First-principles data

a-InGaZnO (In:Ga:Zn = 2:1:1), Zn atom (bonded to 4 O; 3.08 Å from the defect) at an O vacancy (charge +2; the missing O was bonded to 1 In and 2 Ga; nearest metals In at 2.0 Å, Ga at 2.6 Å, Ga at 2.7 Å, Zn at 3.1 Å and Zn at 3.3 Å)
functional: HSE06 on r2SCAN geometries
remark: such values missed their lab check; a learned potential made the glass
C_Q(⁶⁷Zn): 23.1 MHz

amorphous InGaZnO4 with a low mass density of 5.24 g cm⁻³, Zn atom (bonded to 4 O; 2.61 Å from the defect) at an O vacancy (charge 0; the missing O was bonded to 1 In, 1 Ga and 1 Zn; nearest metals Zn at 1.6 Å, Ga at 1.8 Å, In at 2.5 Å, Zn at 2.6 Å and In at 3.1 Å)
functional: HSE06 on r2SCAN geometries
remark: such values missed their lab check; a learned potential made the glass
C_Q(⁶⁷Zn): 9.2 MHz

a-InZnO (In:Zn = 1:3), Zn atom (bonded to 4 O; 2.64 Å from the defect) at interstitial H (charge -1; as a hydroxyl; nearest metals Zn at 2.2 Å, Zn at 2.3 Å, Zn at 2.4 Å, Zn at 2.6 Å and In at 2.8 Å)
functional: LAK on r2SCAN geometries
remark: such values missed their lab check; a learned potential made the glass; it may ionize in a larger cell; metals trap two of the electrons, and in HSE06 such forms are almost never as stable as charge +1
C_Q(⁶⁷Zn): 40.8 MHz

a-InGaZnO (In:Ga:Zn = 1:3:2), Zn atom (bonded to 5 O at 1.93 to 2.47 Å), quenched structure 3, no defects
functional: r²SCAN
remark: such values missed their lab check; a learned potential made the glass
C_Q(⁶⁷Zn): 21.7 MHz
electric-field-gradient (EFG) asymmetry η: 0.20